DFT results

## dimerized Si(100)-(2×1) slab with one Si–NH2 and one Si–H bond per dimer (all Si–NH2 on the same side of the row), band of the Si-N stretch of NH2 bonded to Si (mixed with the motion of the slab's own bonds; 4 modes per cell), 1.2 nm² supercell
DFT-PBEsol results
harmonic wavenumber (intensity-weighted mean): 801 cm-1